formula & system & theory & remark & result \\
\hline
a-In–Ga–Zn–O with cation ratio In:Ga:Zn = 2:1:3 & O atom (bonded to 2 In and 2 Zn; 3.10 Å from the defect) at interstitial H (charge -1; as a hydroxyl; nearest metals Zn at 2.5 Å, Ga at 2.7 Å, Zn at 2.7 Å, In at 2.9 Å and In at 2.9 Å) & LAK on r2SCAN geometries & such values missed their lab check; a learned potential made the glass; it may ionize in a larger cell; metals trap two of the electrons, and in HSE06 such forms are almost never as stable as charge +1; includes a lasting rearrangement of the glass & ¹⁷O quadrupole coupling C_Q (eQV_zz/h) -2.34 MHz \\
indium gallium oxide (amorphous, 1 In per 1 Ga) & O atom (bonded to 1 In and 2 Ga at 1.83 to 2.31 Å), defect-free, quenched sample 8 & HSE06 on r2SCAN geometries & such values missed their lab check; a learned potential made the glass & ¹⁷O quadrupole coupling C_Q (eQV_zz/h) 4.23 MHz \\
amorphous In-Ga oxide (In:Ga = 1:2) & O atom (neighbours Ga at 2.02 Å (which has 4 O), In at 2.10 Å (5 O), Ga at 2.20 Å (5 O), In at 2.23 Å (5 O); 2.4 Å from the defect) at an O vacancy (charge 0; the missing O was bonded to 3 In and 1 Ga; nearest metals Ga at 1.8 Å, In at 2.0 Å, In at 2.0 Å, In at 2.8 Å and In at 3.6 Å) & HSE06 on r2SCAN geometries & such values missed their lab check; a learned potential made the glass & ¹⁷O quadrupole coupling C_Q (eQV_zz/h) 3.30 MHz; asymmetry ηQ of the quadrupole coupling tensor 0.74 \\
gallium zinc oxide (amorphous, 1 Ga per 2 Zn) & O atom (bonded to 2 Ga and 1 Zn; 2.73 Å from the defect) at an O vacancy with one H 2.4 Å away (charge -1; as H on metal; the missing O was bonded to 1 Ga and 3 Zn; the metals nearest to the vacant site are Zn at 1.6 Å, Ga at 1.8 Å, Zn at 2.0 Å, Zn at 2.5 Å and Zn at 3.5 Å) & LAK on r2SCAN geometries & such values missed their lab check; a learned potential made the glass; metals trap two of the electrons, and in HSE06 such forms are almost never as stable as charge +1 & ¹⁷O quadrupole coupling C_Q (eQV_zz/h) 5.05 MHz \\
indium zinc oxide (amorphous, 1 In per 5 Zn) & O atom (bonded to 4 Zn; 2.74 Å from the defect) at interstitial H (charge -1; as H on metal; nearest metals Zn at 1.6 Å, Zn at 1.9 Å, Zn at 2.1 Å, Zn at 3.0 Å and Zn at 3.1 Å) & r2SCAN meta-GGA & such values missed their lab check; a learned potential made the glass; usually not the lowest form at this charge; the sign means little, as η is near 1 & ¹⁷O quadrupole coupling C_Q (eQV_zz/h) 1.17 MHz; asymmetry ηQ of the quadrupole coupling tensor 0.95 \\
gallium zinc oxide (amorphous, 1 Ga per 5 Zn) & O atom (bonded to 3 Zn; 3.28 Å from the defect) at interstitial H (charge +1; as a hydroxyl; nearest metals Ga at 2.4 Å, Zn at 2.4 Å, Zn at 2.5 Å, Ga at 2.6 Å and Zn at 2.7 Å) & LAK on r2SCAN geometries & such values missed their lab check; a learned potential made the glass & ¹⁷O quadrupole coupling C_Q (eQV_zz/h) 3.10 MHz \\
amorphous In-Ga-Zn oxide (In:Ga:Zn = 3:2:1) & O atom (bonded to 2 Ga and 1 Zn; 2.56 Å from the defect) at interstitial H (charge -1; as a hydroxyl; nearest metals Zn at 2.4 Å, Ga at 2.4 Å, Ga at 2.5 Å, Ga at 2.7 Å and In at 2.9 Å) & HSE06 on r2SCAN geometries & such values missed their lab check; a learned potential made the glass; metals trap two of the electrons, and in HSE06 such forms are almost never as stable as charge +1; includes a lasting rearrangement of the glass & ¹⁷O quadrupole coupling C_Q (eQV_zz/h) 5.95 MHz \\
gallium zinc oxide (amorphous, 5 Ga per 1 Zn) & O atom (bonded to 3 Ga at 1.84 to 1.86 Å) (the lower in coupling of 2 such), defect-free, quenched sample 6 & HSE06 on r2SCAN geometries & such values missed their lab check; a learned potential made the glass & ¹⁷O quadrupole coupling C_Q (eQV_zz/h) 6.28 MHz \\